Simulation summary

Compound	Symmetry	Theory	Calculated minimum direct energy gap [eV]
CsAgTe2	C2/m	HSE06	1.00